[HSE06] Mg3ZnAl (C2/m): theoretical band gap = 0.00 eV